Calculated properties

According to DFT-r2SCAN, a (211)-oriented Co$_8$Si surface (I4/mmm) has a work function Φ of 4.4 eV.

At the DFT-r2SCAN level, a (103)-oriented Mn$_3$Cu$_2$ surface (I4/mmm) shows a work function Φ of 3.9 eV.